According to transition-state theory on r2SCAN+rVV10, tetrakis(ethylmethylamido)hafnium adsorbed on bare Cu(111) (1.48 nm² cell) has an Arrhenius activation energy for molecular desorption (250 °C) of 1.84 eV, a lg(A/s⁻¹) for desorption of the undissociated molecule, T = 250 °C of 21.7, a 150 °C rate constant for desorption as the intact molecule, as log10(k/s⁻¹) of -0.3, a 250 °C rate constant for desorption as the intact molecule, as log10(k/s⁻¹) of 3.9, a 350 °C rate constant for desorption as the intact molecule, as log10(k/s⁻¹) of 6.7 and a 450 °C rate constant for desorption as the intact molecule, as log10(k/s⁻¹) of 8.8.
At the transition-state theory on rev-vdW-DF2//r2SCAN+rVV10 level, bis(ethylcyclopentadienyl)ruthenium adsorbed on a full inhibitor layer of acetylacetone (enol) (bound by Hacac + OH* → C5H7O2* + H2O; 2.8 per nm²) on wurtzite-structure (B4) CoO(0001) with 5.7 bridging OH per nm², standing in for the native oxide of cobalt (1.40 nm² cell) (remark: not checked against measurements; this method nearly closes the oxide's gap; with estimated vibrations) shows an Arrhenius activation energy for molecular desorption (250 °C) of 0.58 eV, a 150 °C rate constant for desorption as the intact molecule, as log10(k/s⁻¹) of 11.4 and a 250 °C rate constant for desorption as the intact molecule, as log10(k/s⁻¹) of 12.7.
At the transition-state theory on rev-vdW-DF2//r2SCAN+rVV10 level, HfCl4 adsorbed on a full inhibitor layer of trimethoxy(propyl)silane (bound by Si(nPr)(OMe)3 + H* → SiC5H13O2* + CH4O; 2.5 per nm²) on amorphous HfO2 with 6.7 OH per 100 Å² of surface (1.19 nm² cell) (remark: not checked against measurements; it binds more strongly between the inhibitors; one patch of a glass that a learned potential made; rates may be too high at low temperature; with estimated vibrations) shows an Arrhenius activation energy for molecular desorption (250 °C) of 0.85 eV, a 150 °C rate constant for desorption as the intact molecule, as log10(k/s⁻¹) of 8.1, a 250 °C rate constant for desorption as the intact molecule, as log10(k/s⁻¹) of 10.1 and a 350 °C rate constant for desorption as the intact molecule, as log10(k/s⁻¹) of 11.4.
At the transition-state theory on r2SCAN+rVV10 level, trimethylamine adsorbed on clean TiN(100) (1.16 nm² cell) (remark: not checked against measurements) shows an Arrhenius activation energy for molecular desorption (250 °C) of 1.00 eV, a lg(A/s⁻¹) for desorption of the undissociated molecule, T = 250 °C of 16.9, a 150 °C rate constant for desorption as the intact molecule, as log10(k/s⁻¹) of 5.0, a 250 °C rate constant for desorption as the intact molecule, as log10(k/s⁻¹) of 7.3, a 350 °C rate constant for desorption as the intact molecule, as log10(k/s⁻¹) of 8.8 and a 450 °C rate constant for desorption as the intact molecule, as log10(k/s⁻¹) of 9.9.
At the transition-state theory on optB88-vdW//r2SCAN+rVV10 level, SiHCl3 adsorbed on bare (100)-oriented Si0.5Ge0.5 surface reconstructed into a p(2×2) pattern of tilted dimers (1.22 nm² cell) (remark: not checked against measurements; one random arrangement of the alloy) shows an Arrhenius activation energy for molecular desorption (250 °C) of 0.41 eV, a 150 °C rate constant for desorption as the intact molecule, as log10(k/s⁻¹) of 11.1, a 250 °C rate constant for desorption as the intact molecule, as log10(k/s⁻¹) of 12.1, a 350 °C rate constant for desorption as the intact molecule, as log10(k/s⁻¹) of 12.7 and a 450 °C rate constant for desorption as the intact molecule, as log10(k/s⁻¹) of 13.1.
According to transition-state theory on ωB97M-V//r2SCAN+rVV10, HfCl4 adsorbed on amorphous Ta2O5 with 4.7 OH per 100 Å² of surface (1.27 nm² cell) (remark: not checked against measurements; one patch of a glass that a learned potential made; the slab has a lower form) has an Arrhenius activation energy for molecular desorption (250 °C) of 2.25 eV, a 150 °C rate constant for desorption as the intact molecule, as log10(k/s⁻¹) of -8.9, a 250 °C rate constant for desorption as the intact molecule, as log10(k/s⁻¹) of -3.8, a 350 °C rate constant for desorption as the intact molecule, as log10(k/s⁻¹) of -0.3 and a 450 °C rate constant for desorption as the intact molecule, as log10(k/s⁻¹) of 2.2.
According to transition-state theory on HSE06-D3(BJ)//r2SCAN+rVV10, H2 adsorbed on amorphous SiO2 with 4.1 OH per nm², carrying the product of O-H* + MoCp2H2 → O-MoH(C5H5)2* + H2 (1.45 nm² cell) (remark: not checked against measurements; one patch of a glass that a learned potential made; the precursor's own reaction is doubtful; the slab has a lower form) has an Arrhenius activation energy for molecular desorption (250 °C) of 0.07 eV, a 150 °C rate constant for desorption as the intact molecule, as log10(k/s⁻¹) of 12.2, a 250 °C rate constant for desorption as the intact molecule, as log10(k/s⁻¹) of 12.4, a 350 °C rate constant for desorption as the intact molecule, as log10(k/s⁻¹) of 12.5 and a 450 °C rate constant for desorption as the intact molecule, as log10(k/s⁻¹) of 12.6.
At the transition-state theory on r2SCAN+rVV10 level, tetrakis(dimethylamido)hafnium adsorbed on a full inhibitor layer of butyl(dimethylamino)dimethylsilane (bound by SiMe2(nBu)(NMe2) → SiC8H20N* + ½ H2; 2.0 per nm²), less one molecule per cell, on bare W(110) slab (1.48 nm² cell) (remark: not checked against measurements; with estimated vibrations) shows an Arrhenius activation energy for molecular desorption (250 °C) of 0.75 eV, a lg(A/s⁻¹) for desorption of the undissociated molecule, T = 250 °C of 19.1, a 150 °C rate constant for desorption as the intact molecule, as log10(k/s⁻¹) of 10.1, a 250 °C rate constant for desorption as the intact molecule, as log10(k/s⁻¹) of 11.8 and a 350 °C rate constant for desorption as the intact molecule, as log10(k/s⁻¹) of 13.0.
According to transition-state theory on HSE06-D3(BJ)//r2SCAN+rVV10, aniline adsorbed on amorphous Al2O3 with 7.2 F per nm² (1.11 nm² cell) (remark: not checked against measurements; includes a rearrangement of the surface; one patch of a glass that a learned potential made; the slab has a lower form) has an Arrhenius activation energy for molecular desorption (250 °C) of 1.98 eV, a 150 °C rate constant for desorption as the intact molecule, as log10(k/s⁻¹) of -5.4, a 250 °C rate constant for desorption as the intact molecule, as log10(k/s⁻¹) of -0.8, a 350 °C rate constant for desorption as the intact molecule, as log10(k/s⁻¹) of 2.2 and a 450 °C rate constant for desorption as the intact molecule, as log10(k/s⁻¹) of 4.4.
According to transition-state theory on rev-vdW-DF2//r2SCAN+rVV10, MoCl5 adsorbed on a full inhibitor layer of butylamine (bound by BuNH2 → C4H10N* + ½ H2; 5.9 per nm²) on bare Mo(110) slab (1.54 nm² cell) (remark: not checked against measurements; each molecule is taken to wait as the bound ion; it binds more strongly between the inhibitors; the adsorbed precursor is ionized, so this holds only at about one per cell; with estimated vibrations) has an Arrhenius activation energy for molecular desorption (400 °C) of 1.18 eV, a 250 °C rate constant for desorption as the intact molecule, as log10(k/s⁻¹) of 5.5, a 400 °C rate constant for desorption as the intact molecule, as log10(k/s⁻¹) of 8.0 and a 550 °C rate constant for desorption as the intact molecule, as log10(k/s⁻¹) of 9.6.
According to transition-state theory on ωB97M-V//r2SCAN+rVV10, tetrakis(dimethylamido)hafnium adsorbed on a full inhibitor layer of butylamine (bound by BuNH2 → C4H11N*; 1.7 per nm²) on non-crystalline Si3N4 with 4.3 surface NH2 and 4.3 surface NH per square nanometer (1.16 nm² cell) (remark: not checked against measurements; one patch of a glass that a learned potential made; the reference layer relaxed to a lower form; the slab has a lower form; with estimated vibrations) has an Arrhenius activation energy for molecular desorption (250 °C) of 1.40 eV, a 150 °C rate constant for desorption as the intact molecule, as log10(k/s⁻¹) of 7.3, a 250 °C rate constant for desorption as the intact molecule, as log10(k/s⁻¹) of 10.5 and a 350 °C rate constant for desorption as the intact molecule, as log10(k/s⁻¹) of 12.7.
At the transition-state theory on optB88-vdW//r2SCAN+rVV10 level, (2,4-dimethylpentadienyl)(ethylcyclopentadienyl)ruthenium adsorbed on AlN(0001), with NH2 on three in four of the top Al atoms and NH3 on the rest (1.00 nm² cell) (remark: not checked against measurements; crowded by its periodic images; the polar slab has an unscreened field) shows an Arrhenius activation energy for molecular desorption (250 °C) of 0.87 eV, a 150 °C rate constant for desorption as the intact molecule, as log10(k/s⁻¹) of 7.3, a 250 °C rate constant for desorption as the intact molecule, as log10(k/s⁻¹) of 9.3, a 350 °C rate constant for desorption as the intact molecule, as log10(k/s⁻¹) of 10.7 and a 450 °C rate constant for desorption as the intact molecule, as log10(k/s⁻¹) of 11.6.
At the transition-state theory on r2SCAN+rVV10 level, HfCl4 adsorbed on amorphous InGaZnO4 with 6.9 OH per 100 Å² of surface (1.16 nm² cell) (remark: not checked against measurements; includes a rearrangement of the surface; one patch of a glass that a learned potential made; the adsorbed molecule has a nearly broken bond; the slab has a lower form) shows an Arrhenius activation energy for molecular desorption (250 °C) of 3.24 eV, a lg(A/s⁻¹) for desorption of the undissociated molecule, T = 250 °C of 18.7, a 150 °C rate constant for desorption as the intact molecule, as log10(k/s⁻¹) of -19.9, a 250 °C rate constant for desorption as the intact molecule, as log10(k/s⁻¹) of -12.5, a 350 °C rate constant for desorption as the intact molecule, as log10(k/s⁻¹) of -7.5 and a 450 °C rate constant for desorption as the intact molecule, as log10(k/s⁻¹) of -3.9.
At the transition-state theory on optB88-vdW//r2SCAN+rVV10 level, HfCl4 adsorbed on a full inhibitor layer of methanesulfonic acid (bound by MeSO3H → CH3SO3* + ½ H2; 5.7 per nm²) on bare Ru(0001) (1.57 nm² cell) (remark: not checked against measurements; with estimated vibrations) shows an Arrhenius activation energy for molecular desorption (250 °C) of 1.52 eV, a 150 °C rate constant for desorption as the intact molecule, as log10(k/s⁻¹) of -1.1, a 250 °C rate constant for desorption as the intact molecule, as log10(k/s⁻¹) of 2.4 and a 350 °C rate constant for desorption as the intact molecule, as log10(k/s⁻¹) of 4.7.
At the transition-state theory on rev-vdW-DF2//r2SCAN+rVV10 level, bis(ethylcyclopentadienyl)ruthenium adsorbed on a full inhibitor layer of acetic acid (bound by AcOH + OH* → C2H3O2* + H2O; 3.4 per nm²) on OH-terminated a-WO3 (4.1 OH/nm²) as a model for tungsten native oxide (1.46 nm² cell) (remark: not checked against measurements; may be too low, as electrons probably enter the slab's coarsely sampled conduction band; one patch of a glass that a learned potential made; with estimated vibrations) shows an Arrhenius activation energy for molecular desorption (250 °C) of 0.68 eV, a 150 °C rate constant for desorption as the intact molecule, as log10(k/s⁻¹) of 10.2, a 250 °C rate constant for desorption as the intact molecule, as log10(k/s⁻¹) of 11.7 and a 350 °C rate constant for desorption as the intact molecule, as log10(k/s⁻¹) of 12.8.
At the transition-state theory on r2SCAN+rVV10 level, (tert-butyl)phosphine adsorbed on a-Si2N2O with NH2, OH and NH surface densities of 1.7, 3.4 and 3.4 nm⁻² (1.18 nm² cell) (remark: not checked against measurements; one patch of a glass that a learned potential made; the slab has a lower form) shows an Arrhenius activation energy for molecular desorption (250 °C) of 0.42 eV, a lg(A/s⁻¹) for desorption of the undissociated molecule, T = 250 °C of 16.1, a 150 °C rate constant for desorption as the intact molecule, as log10(k/s⁻¹) of 11.0, a 250 °C rate constant for desorption as the intact molecule, as log10(k/s⁻¹) of 12.0, a 350 °C rate constant for desorption as the intact molecule, as log10(k/s⁻¹) of 12.7 and a 450 °C rate constant for desorption as the intact molecule, as log10(k/s⁻¹) of 13.1.
According to transition-state theory on ωB97M-V//r2SCAN+rVV10, HfCl4 adsorbed on a full inhibitor layer of trimethoxy(propyl)silane (bound by Si(nPr)(OMe)3 + H* → SiC5H13O2* + CH4O; 2.3 per nm²), less one molecule per cell, on monoclinic ZrO2(-111), hydroxylated (4.5 bridging OH per nm²) (1.33 nm² cell) (remark: not checked against measurements; with estimated vibrations) has an Arrhenius activation energy for molecular desorption (250 °C) of 3.40 eV, a 150 °C rate constant for desorption as the intact molecule, as log10(k/s⁻¹) of -23.3, a 250 °C rate constant for desorption as the intact molecule, as log10(k/s⁻¹) of -15.5 and a 350 °C rate constant for desorption as the intact molecule, as log10(k/s⁻¹) of -10.3.
According to transition-state theory on rev-vdW-DF2//r2SCAN+rVV10, MoCl5 adsorbed on a full inhibitor layer of butanethiol (bound by BuSH + OH* → C4H9S* + H2O; 2.7 per nm²), less one molecule per cell, on amorphous TiO2 with 4.1 OH per 100 Å² of surface (1.46 nm² cell) (remark: not checked against measurements; one patch of a glass that a learned potential made; with estimated vibrations) has an Arrhenius activation energy for molecular desorption (400 °C) of 1.55 eV, a 250 °C rate constant for desorption as the intact molecule, as log10(k/s⁻¹) of 3.6, a 400 °C rate constant for desorption as the intact molecule, as log10(k/s⁻¹) of 7.0 and a 550 °C rate constant for desorption as the intact molecule, as log10(k/s⁻¹) of 9.1.